Computed values

| Formula | System | Functional | Remark | Piezoelectric stress coefficient e33 [C/m2] | Piezoelectric stress coefficient e31 [C/m2] | Piezoelectric stress coefficient e32 [C/m2] | Piezoelectric stress coefficient e15 [C/m2] | Piezoelectric stress coefficient e24 [C/m2] |
|---|---|---|---|---|---|---|---|---|
| Hf0.5Zr0.5O2 in the polar orthorhombic Pca2_1 phase | ε_biax = -2%, (011) film, one Hf16Zr16O64 SQS, monodomain, axes: 1 long, 3 along P (P = 0 in fluorite) | r2SCAN | not checked against measurements | -1.37 | -1.11 | -1.42 | -0.07 | 0.85 |